## ordered Mg0.5Cd0.25Zn0.25Te [R3m], neutral antisite magnesium on the cadmium sublattice, 32-atom cell
hybrid DFT (HSE06) results
theoretical largest energy gap near the Fermi level: 2.194 eV
theoretical energy separation between the highest filled and lowest empty states: 2.194 eV

## Y5PtZn4(110) surface [P4/mmm], 10.0 Å film
PET-OMAD-S (machine-learned potential) results
surface energy per unit area: 1.03 J/m²

## ordered Si0.5Ge0.3125Sn0.1875 [P3m1], neutral germanium vacancy defect (site 5 of 5), 64-atom cell
GAM results
remark: doubtful: the moment doesn't fit the electron count, so bands are partly filled on this k-mesh
net spin magnetic moment per cell: 0.667 μ_B
largest local spin magnetic moment μ_spin: 0.133 μ_B

## SrZn, (001) surface slab, about 12 Å thick, with Cd for the outermost Zn
DFT (r2SCAN) results
WF: 2.89 eV

## Mo2VSnS8 [P3m1], indium dopant on a molybdenum site (site 1 of 2), 1 in 6
vdW-DF-cx results
D(E) averaged from about 0.4 eV below to about 0.4 eV above EF: 0.345 states/eV per atom
spin polarisation near the Fermi level: -14.14 %
largest local spin magnetic moment μ_spin: 0.832 μ_B

## Zr2TiS6 [P-3m1], neutral antisite zirconium on the titanium sublattice, 36-atom cell
DD-r2SCANH results
theoretical largest energy gap near the Fermi level: 1.151 eV
theoretical energy separation between the highest filled and lowest empty states: 1.151 eV

## Cs2CuBrCl6 [I4/mmm]
SG4 results
remark: doubtful
hole effective mass (harmonic mean over directions): 0.632 mₑ

## ZrTiPdIn [P4mm]
hybrid DFT (HSE06) results
D(E) averaged from about 0.2 eV below to about 0.2 eV above EF: 0.710 states/eV per atom
Fermi velocity averaged over the Fermi surface: 3.618 10⁵ m/s